Simulation summary

When the post-reaction complex of the ligand exchange InH2Cl + AlH3 → InH3 + AlH2Cl in the gas phase (spin multiplicity 1) is calculated with ωB97X-D3(BJ), the separation of the aluminum and chlorine atoms between which the reaction forms a bond is 2.10 Å and the MBO of the Al–Cl bond that forms in the reaction is 1.14.